Within B2GP-PLYP-D3(BJ)//ωB97X-D3(BJ), the gas-phase dissociative ionization e⁻ + WHCl5 → WHCl4⁺ + Cl + 2 e⁻ (remark: not checked against measurements) is found to have a 0 K thermochemical threshold energy of 10.32 eV.